Computed values

Li2Ba2SbBi(11-20) slab in P-6m2, 9.8 Å film / HSE06 hybrid DFT / average nearest-neighbour interatomic distance: 2.977 Å / extent of the slab's atomic coordinates along the surface normal: 7.478 Å / shortest interatomic distance: 2.645 Å
MnNi3S4 in P-43m, Cr substituting for Mn, 1 in 4 / DFT (PBEsol) / ΔE_sub: -0.07 eV
Mg2Y3Sc, (101) film, about 14 Å thick ({301} on the underlying tetragonal axes), with In for the outermost Mg / r2SCAN meta-GGA / N(E) within ~0.2 eV of E_F: 1.293 states/eV per atom
USn3(111) slab in Pm-3m, 7.9 Å film / HSE06 hybrid DFT (remark: not the ground state; doubtful) / total magnetic moment per atom: 0.66 μB per atom